DFT (r2SCAN) run on interstitial H in a-InGaZnO₄ at a reduced density of 5.53 g/cm³, q = -1, d(H–Zn) = 1.56 Å, 1.81 Å, d_min(H···O) = 2.55 Å (remark: a learned potential made the glass; this method's wavenumbers just missed their lab check) finished: harmonic ν_max of H = 1750 cm-1, Bader net charge on hydrogen = -0.39 e